Simulation summary

crystal & symmetry & system & theory & quadrupole coupling eQVzz/h of ⁶⁷Zn [MHz] & net spin on the atom (in its Voronoi cell) [electrons] \\
\hline
InGaZnO4 & P2/m & Al on Ga's site next to Zn on Ga's site, Ga and Zn ordered in rows, charge 0, spin 1/2, about Cs symmetry, nucleus: Zn with 4 O at 1.94 to 1.99 Å, part of the defect, 2.54 Å from the atom with the most spin & PBEsol on HSE06 geometries & 8.50 & 0.031 \\
B4 zinc oxide & - & As$_{O}$ center, charge +1, spin 1, about C1 symmetry, nucleus: Zn with 3 O at 1.92 Å and 1 As at 2.47 Å, 2.47 Å from the atom with the most spin & DD-PBE0 on HSE06 geometries & 47.6 & 0.119 \\